Task: estimate the DD-r2SCANH with spin-orbit coupling result for CsAg₃S₂ in P3̄m1, trigonal.
Answer: computed band-gap energy 3.50 eV